Calculated properties

fluorinated w-ZnO(101̄0), 11.9 F nm⁻², C atom (bonded to 3 H and N; one of 4 alike) of intact adsorbed SiMe2(NMe2)2, adsorbed at a surface density of 0.75 × 10¹⁴ per cm²; r2SCAN ΔSCF on r2SCAN+rVV10 geometries (remark: not checked against measurements; the surface is metastable, as it has a lower form; a bond of the surface opens); carbon 1s core-level shift (CLS) vs. the C atom with 3 H and one N as nearest neighbours in the free SiMe2(NMe2)2 molecule: 0.83 eV; initial-state contribution to ΔEB(C 1s), referenced to the C site with one N and 3 H neighbors in Si(CH3)2[N(CH3)2]2(g): 1.83 eV; final-state screening contribution to the C 1s core-level shift vs C bound to 3 H and one N in gaseous bis(dimethylamino)dimethylsilane: -1.00 eV
WOCl₄ + GeH₄ → WH(O)Cl₃ + GeH₃Cl (gas-phase ligand exchange); ωB97X-D3(BJ); ΔrS(298 K, 1 bar): 32.7 J/(mol K); ZPE correction to ΔH_rxn: 4.1 kJ mol⁻¹
lead diffusion along the CSL heterointerface of Rh(111) and Al-terminated α-phase Al₂O₃(0001), 3:1 coincidence cell, rotation angle 30°, Al₂O₃ strained by -2.2% and -2.2%; GGA-PBEsol (remark: the same calculation in r2SCAN missed its lab check; an idealized interface; the cell's two interfaces act on each other across the thin layer); total activation energy for diffusion along [1̄01]: 2.50 eV; total activation energy for diffusion along [12̄1]: 2.50 eV; minimum activation energy over directions, referenced to bulk diffusion: -1.07 eV; effective boundary activation energy with segregation, Qgb + E_seg, minus the bulk activation energy (lowest-Q direction): -2.27 eV
La-for-W substitution in amorphous W₂C, mean value over the sites sampled; r2SCAN meta-GGA (remark: not checked against measurements; a learned potential made the glass; some hops end in hardly any well; some hops differ from the host atom's; only 1 site gave a value; sites were chosen for an easy hop of the host's atom); relative activation energy for vacancy hopping vs W (barrier difference less binding): -1.94 eV
amorphous In-Ga-Zn-O (In:Ga:Zn = 5:1:6), H atom (neighbours Ga at 1.62 Å (which has 3 O), In at 2.26 Å (4 O); nearest O at 2.62 and 2.67 Å) at an O vacancy holding one H (charge +1; as H on metal; the missing O was bonded to 3 In and 1 Ga; nearest metals Ga at 1.7 Å, In at 2.4 Å, In at 2.4 Å, In at 2.8 Å and Zn at 3.5 Å); HSE06 on r2SCAN geometries (remark: such values missed their lab check, which had only other elements; a learned potential made the glass); ²H QCC (C_Q): 0.072 MHz; electric field gradient asymmetry parameter: 0.11
α-Al₂O₃, Y(Al)-Zr(Al) associate, most stable geometry for each charge state; HSE06 hybrid DFT (remark: the supercell may bias an open shell's anisotropy; not checked against measurements); lowest principal value of the elastic dipole tensor for q = -1, EF = E_VBM (positive = expansive): 35.4 eV; P2 (principal elastic dipole components ordered P1 ≤ P2 ≤ P3, positive = expansive), q = -1, EF = E_VBM: 47.8 eV; P1 in the -1 charge state for EF = Ev (elastic dipole principal values ordered P1 ≥ P2 ≥ P3, positive for dilatation of the crystal): 57.4 eV
Sn [I4₁/amd], white-tin structure type, loaded in tension along [001], other stresses relaxed; r2SCAN meta-GGA; minimum eigenvalue of the acoustic tensor at 2.5% tensile strain: 5.4 GPa
the reaction CH2N* → HCN* + H* on Al/Ru-terminated RuAl(110); harmonic transition-state theory on r2SCAN+rVV10//rev-vdW-DF2 (remark: the same calculation in rev-vdW-DF2 missed its lab check on barriers; the slab's lower magnetic state isn't used); log₁₀ of the forward rate constant kf (s⁻¹) at 200 °C: 7.1; log₁₀ of the forward rate constant kf (s⁻¹) at 300 °C: 8.2; log₁₀ of the forward rate constant kf (s⁻¹) at 400 °C: 8.9; log₁₀(k_−1/s⁻¹), reverse step, per site with θ = 1 for each reacting adsorbate, T = 300 °C: 2.7
B at the symmetric Σ9 (114)[11̄0] tilt GB in Rh (fcc), interstitial dopant, areal concentration 0.82×10¹⁸ m⁻²; r2SCAN meta-GGA; min. B-Rh interatomic distance, d_min: 2.03 angstrom; QTAIM (Bader) atomic charge of the B solute: 0.25 e; change in grain boundary normal expansion with respect to the clean boundary: 0.05 angstrom
wurtzite Al₀.₆₇Sc₀.₃₃N(0001) thin-film capacitor with its top and bottom Pt(111) electrodes shorted together, 8 cation planes thick, ordered alloy with zigzag chains of the rarer cation, fcc Pt strained to fit the film, abrupt single-domain model, with Ga in place of all the outermost cations at its top interface, polarized away from the top interface, planes counted from the interface that the polarization points away from; r2SCAN+rVV10 (remark: not checked against measurements); cation–anion polar displacement along the film normal in cation plane 1: 0.50 angstrom; cation–anion polar displacement along the film normal in cation plane 2: 0.50 angstrom; cation–anion polar displacement along the film normal in cation plane 3: 0.52 angstrom; cation–anion polar displacement along the film normal in cation plane 4: 0.52 angstrom; cation–anion polar displacement along the film normal in cation plane 5: 0.52 angstrom; cation–anion polar displacement along the film normal in cation plane 6: 0.52 angstrom
wurtzite Zn0.67Mg0.33O with Be on 4.17% of the cation sites, stress-free, one quasi-random Zn30Mg16Be2O48 cell; GGA-PBEsol (remark: not checked against measurements); static dielectric constant perpendicular to c at fixed strain: 7.99; clamped static relative permittivity along the c axis: 8.98
amorphous In-Zn mixed oxide with a molar In-to-Zn ratio of 2:1, Zn atom (bonded to 4 O; 3.74 Å from the defect) at an O vacancy (charge +2; the missing O was bonded to 4 In; nearest metals In at 2.4 Å, In at 2.4 Å, In at 2.7 Å, In at 2.9 Å and Zn at 3.6 Å); r2SCAN meta-GGA (remark: such values missed their lab check; a learned potential made the glass); electric quadrupole interaction constant C_Q(⁶⁷Zn): 14.4 MHz; electric field gradient asymmetry parameter: 0.46